According to HSE06-D3(BJ)//r2SCAN+rVV10, the reaction MoO2Br2 → MoO2Br* + Br* at a full inhibitor layer of bis(dimethylamino)dimethylsilane (bound by SiMe2(NMe2)2 + H* → SiC4H12N* + C2H7N; 1.8 per nm²), less one molecule per cell, on amorphous Al2O3 surface bearing 7.2 OH groups per nm² (in-plane cell area 1.11 nm²) (remark: not checked against measurements; one patch of a glass that a learned potential made; the slab has a lower form) has an energy of the transition state with respect to the separated reactants of -0.41 eV, a barrier height measured from the adsorbed state of 1.33 eV, a change in transition-state energy due to the inhibitor (inhibited − uninhibited, most favorable site on each) of 0.20 eV and an energy of the adsorbed products relative to the separated reactants of -1.28 eV.
According to rev-vdW-DF2//r2SCAN+rVV10, the reaction N-[C3H7Cl2Si]* + Hf(NMe2)4 → N-Hf(NMe2)3* + [C3H7Cl2Si]NMe2 (Hf(NMe2)4 = tetrakis(dimethylamido)hafnium) at a full inhibitor layer of trichloro(propyl)silane (bound by Si(nPr)Cl3 + H* → SiC3H7Cl2* + HCl; 2.6 per nm²), less one molecule per cell, on amorphous Si3N4 surface with 4.3 NH2 nm⁻² and 4.3 NH nm⁻² (in-plane cell area 1.16 nm²) (remark: not checked against measurements; a higher saddle may lie on the way; from a constrained structure, not a true saddle; its edge-sharing tetrahedra may be unusually reactive; one patch of a glass that a learned potential made; the slab has a lower form) has an energy of the transition state with respect to the separated reactants of 2.40 eV and a barrier height measured from the adsorbed state of 2.96 eV.